Simulation summary

formula; symmetry; case; method; remark; result
amorphous In-Ga-Zn-O (In:Ga:Zn = 3:1:2); -; O atom (bonded to 2 In, 1 Ga and 1 Zn at 1.82 to 2.29 Å), defect-free, melt-quenched sample 6; DFT-r2SCAN; "such values missed their lab check; a learned potential made the glass"; "nuclear quadrupole coupling constant C_Q of ¹⁷O 3.49 MHz; quadrupolar asymmetry 0.36"
Ta₂N; P3̄1m; point defect Li(Ta); optB86b-vdW on r2SCAN geometries; not checked against measurements; heat of solution of lithium (references: bulk Li and bulk Ta) 0.96 eV
m-HfO₂(1̄11) surface with mixed hydroxylation, 2.3 bridging and 2.3 terminal OH per nm²; -; reaction O-H* + Hf(MeCp)2Me(OMe) → O-Hf(MeCp)2Me* + MeOH (first ligand exchange), 1.31 nm² surface cell; r2SCAN+rVV10; -; "zero-point vibrational energy (ZPVE) correction to the barrier height, measured from the adsorbed state -0.05 eV; ZPE correction to the apparent activation barrier, measured from the separated reactants 0.00 eV; zero-point energy correction to the adsorption energy before reaction 0.05 eV; ZPE correction to the reaction energy, separated reactants → separated products -0.03 eV"
c-Si; -; Te(Si)-V(Si) complex, charge +1, spin 1/2, about Cs symmetry, nucleus: Si with 4 Si at 2.35 to 2.36 Å, 5.9 Å from the atom with the most spin; PBEsol on HSE06 geometries; -; net spin within the atom's Voronoi cell 0.015 electrons
amorphous InGaZnO4 of low density (5.24 g/cm³); -; "O atom (bonded to 1 In, 1 Ga and 1 Zn; 2.77 Å from the defect) at an O vacancy holding two H (charge +2; as one H on metal and a hydroxyl; the missing O was bonded to 2 Ga and 2 Zn; nearest metals Ga at 1.8 Å, Ga at 1.9 Å, Zn at 2.6 Å, Zn at 3.4 Å and Zn at 3.6 Å)"; HSE06 on r2SCAN geometries; "such values missed their lab check; a learned potential made the glass; includes a lasting rearrangement of the glass"; nuclear quadrupole coupling constant C_Q of ¹⁷O 5.61 MHz
HCl adsorbed at the Al-terminated γ-TiAl(110) surface; -; -; detailed balance with unit sticking on r2SCAN+rVV10//rev-vdW-DF2; "the same calculation in rev-vdW-DF2 missed its lab check on binding energies; the slab's lower magnetic state isn't used"; "log10(kd/s⁻¹) for desorption at 200 °C 11.6; log10(kd/s⁻¹) for desorption at 300 °C 12.0; log10(kd/s⁻¹) for desorption at 400 °C 12.2"
alpha-quartz SiO₂; P3₂21; point defect V(Si), defect charge -3, electron spin 1/2, point symmetry ~C1; DFT-HSE06; HSE06, which gave the structure, may spread the hole too far; "integrated spin density summed over all O sites 0.99 electrons; integrated spin density summed over all Si sites 0.01 electrons"
o-phase Hf₀.₅Zr₀.₅O₂ with W(001) top and bottom electrodes; -; "O atom (bonded to 2 Hf at 2.03 to 2.08 Å and 1 W at 2.04 Å; 2.1 Å into the orthorhombic Hf0.5Zr0.5O2 from the electrode's outer plane that the polarization points towards) in a stack"; DFT-r2SCAN; one small model of the interface; "ground-state Bader charge of O -1.33 e; number of electrons gained by the core-ionized atom in bands within ~1 eV of EF 0.00"
In dangling bond (back-bonded to two P and one O) near the Al₂O₃/In-terminated InP(001) interface; -; 0.4 Å into the InP from interface 2, the lower cation-terminated (001) face of InP against Al2O3, total charge 0, reaction: In• + H2 → In-H + H; DFT-r2SCAN; "one path at one site in one model; the released atom ends up bonded, not free; may include a change elsewhere in the stack; not checked against measurements"; ΔE_rxn (separated reactants → separated products) 1.97 eV
Hf in place of one Si atom 2.1 Å below the Ru/Si-terminated CsCl-type RuSi(110) surface; -; -; r2SCAN+rVV10 on rescaled rev-vdW-DF2 geometries; the same calculation in rev-vdW-DF2 missed its lab check on pure metals; "Hf-for-Si substitution energy vs. solid hafnium and silicon -0.59 eV; seg. energy (ref. like site at depth 4.2 Å, negative favors this site) -0.14 eV"
Mo(110) with one threefold-site O atom per two top-layer Mo atoms (2×1 periodicity); -; "C atom (in C8H10O2Ru; bonded to 2 H, C and Ru; one of 2 alike) of reacted tricarbonyl(2,3-dimethylbutadiene)ruthenium (split into C8H10O2Ru (on Mo and O) and CO (on Mo)), surface coverage 0.89 nm⁻²"; r2SCAN ΔSCF on r2SCAN+rVV10 geometries; "its lab check passed, but had no case like this; other products may be lower"; C 1s binding energy (referenced to the Fermi level, calibrated to one measured line) 283.86 eV
ZB InP; -; point defect Fe(In); DD-RSH-CAM; this method missed its lab check on levels; "zero-phonon energy for electron capture at a centre of charge 0 0.77 eV; reorganisation energy λ for electron capture by a centre of charge 0 0.19 eV; average phonon energy for electron capture in charge state 0 35 meV; lower bound on the Huang–Rhys factor S for electron capture in charge state 0 5.4; classical barrier height Eb for radiationless electron capture at defect charge 0 0.47 eV; peak emission energy Eem for electron capture at charge 0 (if radiative) 0.59 eV"